DFT results

Ca2BiCl in R-3m, No. 166
functional: HSE06
formation energy per atom: -1.5 eV atom⁻¹

KNaYScTe4 in P2/m, No. 10
functional: PBEsol
remark: doubtful
static relative permittivity: 19

Pt2Mo-type VNi2 in Immm
functional: vdW-DF-C09
formation energy per atom: -0.3 eV atom⁻¹

Mg3BN3 in P4/mmm, +0.8% biaxial strain in the (001) plane
functional: HSE06
calculated lowest direct band-gap energy E_dir: 1.506 eV